Simulation summary

(101̄2)-oriented MoScC₂ surface in No. 194 by DFT-r2SCAN -> surface energy 2.01 J/m^2
AlCoZnO₄ in No. 74 by DFT-r2SCAN -> shear modulus of elasticity 102 GPa, modulus of elasticity in tension 264 GPa